{"compound": "BaCu2P4", "space_group": "Fddd, orthorhombic", "method": "r²SCAN-L", "remark": "doubtful: it includes the strain energy of another functional's geometry", "ΔHf [eV per atom]": -0.37}
{"compound": "CoAg3Cu2", "space_group": "P3m1, trigonal", "system": "(11-20) slab, film thickness 4.1 Å", "method": "BEEF-vdW", "net magnetic moment μ [μB/atom]": 0.30}